Q: What does PBEsol give for the (110) facet of zinc blende ZnS (thickness t = 7.6 Å)?
A: The calculated minimum vertical band gap is 2.468 eV.
When bulk ZnS (zincblende, F-43m) is measured, the band gap is 3.68 eV (300 K).

Q: What does PBE+D4 give for neutral v(K) (next to 4 Ag, 4 Se and 1 Te) in Ag2K2SeTe in P4mm (24-atom supercell, referenced to the pure elements) (remark: doubtful: it includes the strain energy of another functional's geometry)?
A: The E_form is 1.99 eV.

Task: estimate the vdW-DF result for InN2Sc in P3m1.
Answer: calculated largest spacing between adjacent energy levels near the Fermi level 1.250 eV and calculated E_gap (HOMO-LUMO) 1.250 eV

Task: estimate the PBE+D3(BJ) result for the (001) facet of BaS2 (barium disulfide) in Cmcm (thickness t = 15.0 Å).
Answer: γ_surf 0.52 J/m^2

Q: What does AM05 give for Se(N) (next to 2 Nb and 4 Ti) in C3N3NbTi5 in Cm (x_Se = 16.7%)?
A: The D(E) averaged from about 0.4 eV below to about 0.4 eV above E_F is 0.342 states/eV per atom.

Q: What does PBEsol give for the (010) facet of AsGaIn2N2 in Imm2 (thickness t = 7.5 Å)?
A: The work function Φ is 4.23 eV.

Task: estimate the PBEsol result for the (101) facet of L10 iron platinum in P4/mmm (thickness t = 10.9 Å).
Answer: D(E) averaged from about 0.2 eV below to about 0.2 eV above E_F 0.846 states/eV per atom, spin polarization near the Fermi level -50.53 % and maximum local spin moment 2.961 Bohr magnetons

Task: estimate the LDA result for neutral H(i) in zirconium carbosulfide MAX phase in P6_3/mmc (cell size N_atoms = 32).
Answer: D(E) averaged from about 0.4 eV below to about 0.4 eV above E_F 0.247 states/eV per atom